Calculated properties

At the CCSD(T)//ωB97X-D3(BJ) level, the gas-phase ion-pair formation e⁻ + SiH2(SMe) → SiH2⁻ + SMe⁺ (rearranged) + e⁻ (remark: not checked against measurements) shows a thermodynamic threshold energy at 0 K of 9.49 eV. According to PBEsol ΔSCF on r2SCAN+rVV10 geometries, a surface O atom (bonded to 2 Hf; accepting an H bond from N; 0.8 Å below the adsorbate-free surface's top heavy atom) beside reacted Sn(NMe2)4 (turned into C8H25N4Sn (with H from the slab, on Hf and O)) on hydroxylated monoclinic HfO2(001), with 7.6 bridging OH per nm² (coverage 0.95 per nm²) (remark: its lab check passed, but had no case like this; other products may be lower) has an O 1s BE (vs. E_vac of the adsorbate-free surface, one-point calibration to experiment) of 534.61 eV and an EB(O 1s) − EB(substrate O 1s) of -0.79 eV. At the level of a mean-field microkinetic model on r2SCAN+rVV10//rev-vdW-DF2 (worse than guessing on published processes), thermal ALD of MoSi2 on Si-terminated tetragonal MoSi2(112) from MoF6, then SiH2I2 (doses: 10 Pa for 2 s then 100 Pa for 10 s, with 5 s purges) (remark: this model missed its lab check; saturation is unsure, as dense layers rebuild the surface; no growth of MoSi2, with solid MoF3 favoured; that may be false, as this functional puts deposition too far uphill) shows a net growth per cycle of silicon at a deposition temperature of 100 °C of -0.0058 atoms/nm². At the HSE06 on r2SCAN+rVV10 geometries level, wurtzite AlN with C on 2.08% of the anion sites and O on 2.08% of the anion sites (stress-free, Al48CN46O cell, lowest unconstrained path found for polarization reversal in 48 formula units) shows a theoretical bandgap (at the transition state) of 4.98 eV.